Simulation summary

We ran r²SCAN on the Σ57 (445)[1-10] symmetric tilt grain boundary in bcc Mo and found that its d_min(Mo-Mo) is 2.39 Å.